DFT results

- indium gallium aluminum oxide (InGa2AlO6) in Cm, uniaxial strain ε = +2% along [001]: GGA-PBE maximum first-shell bond length around gallium 1.927 Å, average lateral strain -0.689 %
- ZnGaAlO4 in Imma, +1% biaxial strain in the (001) plane: GGA-PBEsol maximum first-shell bond length around gallium 1.993 Å, perpendicular strain ε⊥ along the (001) normal -1.118 %
- In2Ga2SbBi3 in Pm, (001) plane strained biaxially by -2.4%: GGA-PBEsol maximum first-shell bond length around gallium 2.990 Å, perpendicular strain ε⊥ along the (001) normal 3.334 %
- indium gallium aluminum nitride (InGa2Al3N6) in Cm, (010) plane strained biaxially by +1.2%: GGA-PBE maximum first-shell bond length around gallium 2.064 Å, perpendicular strain ε⊥ along the (010) normal -0.695 %
- gallium tantalum oxide (GaTaO4) in Cmc2_1, (010) plane strained biaxially by -2%: GGA-PBE maximum first-shell bond length around gallium 2.100 Å, perpendicular strain ε⊥ along the (010) normal 1.950 %
- indium gallium antimonide (In4GaSb5) in Imm2: GGA-PBEsol maximum first-shell bond length around gallium 2.704 Å
- Ga3AlAs4 in Cm, +0.5% biaxial strain in the (001) plane: GGA-PBEsol maximum first-shell bond length around gallium 2.460 Å, perpendicular strain ε⊥ along the (001) normal -0.373 %
- InGa2As3 in Imm2, at 1 GPa: GGA-PBEsol maximum first-shell bond length around gallium 2.458 Å, relative volume change -1.519 %